Computed values

Q: What does r²SCAN give for Ru2ZrBa3O9 (P63/mmc)?
A: The reflectance trough wavelength is 500 nm and the reflectivity at the dip wavelength is 14 %.

Task: estimate the r²SCAN result for ReDyB4 (Pbam).
Answer: worst-axis ρ_0λ 43.4 ×10⁻¹⁶ Ω m²

Task: estimate the r²SCAN result for CsBe2PH2 (Cmcm).
Answer: heat of formation -0.45 eV/atom

Task: estimate the r²SCAN result for FeSi2 (Fm-3m).
Answer: interband ε_2 at 0.5 eV 58, interband ε_2 at 0.75 eV 41, interband ε_2 at 1 eV 44, interband ε_2 at 1.25 eV 38, interband ε_2 at 1.5 eV 17 and interband ε_2 at 2 eV 7.0

Task: estimate the r²SCAN result for La3Ni2Cu4 (C2/m).
Answer: L* 79, a* coordinate in CIELAB color space 1, b* (CIELAB color) 0.00 and CIELAB chroma C* 1

Q: What does r²SCAN give for YbFeGe (C2/m)?
A: The PDOS(E_F) of ytterbium 5d orbitals per eV per atom of Yb is 0.59, the PDOS(E_F) of ytterbium 4f orbitals per eV per atom of Yb is 1.20, the PDOS(E_F) of iron 3d orbitals per eV per atom of Fe is 0.90, the PDOS(E_F) of germanium 4s orbitals per eV per atom of Ge is 0.020 and the PDOS(E_F) of germanium 4p orbitals per eV per atom of Ge is 0.35.

Task: estimate the r²SCAN result for HfTiFe2Ir2Al2 (P-4m2).
Answer: mean Hf Bader volume 11.6 Å³, mean Ti Bader volume 8.7 Å³, mean Fe Bader volume 14.3 Å³, mean Ir Bader volume 25.3 Å³ and mean Al Bader volume 5.6 Å³

Task: estimate the r²SCAN result for Ga4AuPtY2 (Amm2) (remark: metallic, and in good metals electrons carry most of the heat).
Answer: bulk/shear modulus ratio 1.75, v_l 4.56 km/s, S-wave velocity V_S 2.59 km/s, Debye sound velocity v_D 2.88 km/s, Debye temp. 324 K and minimum lattice contribution to the thermal conductivity 0.77 W/(m K)